{"formula": "CuCo", "sg": "P63/mmc", "xc": "PBEsol", "mass density [g/cm3]": 9.369, "mean nearest-neighbor separation [Å]": 2.455, "cell length a [Å]": 2.455, "length of lattice vector c [Å]": 8.317, "average nearest-neighbor distance at the 12-coordinate Cu site [Å]": 2.486}
{"formula": "In2Al2PBi3", "sg": "Pmm2", "case": "sheared by +0.75% between the [001] and [100] axes", "xc": "PBE", "strain energy per atom [meV/atom]": 0.150, "shear stress [GPa]": 0.194}
{"formula": "Pt2CoFe", "sg": "Pmmm", "xc": "r²SCAN", "magnetic moment [Bohr magnetons per atom]": 1.49}
{"formula": "TiZrHf2O8", "sg": "C222", "case": "+4.5% isotropic strain within the (001) plane", "xc": "PBEsol", "remark": "doubtful", "CBM effective mass [mₑ]": 1.00}